The (001) surface of lithium aluminate (LiAlO<sub>2</sub>) in No. 92 (6.3 Å thick film) was studied in HSE06@PBE, where its E<sub>vac</sub> − E<sub>VBM</sub> equals 7.7 eV.

A 2D form of W<sub>2</sub>S<sub>3</sub>Te in No. 26 (number of layers: 2) was studied in PBE+D3(BJ) (remark: doubtful), where its conduction band minimum below the vacuum level equals 3.2 eV.

Within HSE06+D4, cadmium replacing gallium (CdGa) in In<sub>2</sub>GaAlN<sub>4</sub> in No. 82 (1 in every 4 substituted) is found to have a computed HOMO-LUMO energy gap ΔE<sub>HL</sub> of 0.000 eV and a largest local spin magnetic moment μ<sub>spin</sub> of 0.200 Bohr magnetons.

RhCo in No. 12 was studied in LDA (remark: doubtful: it includes the strain energy of another functional's geometry), where its formation energy equals 0.1 eV per atom.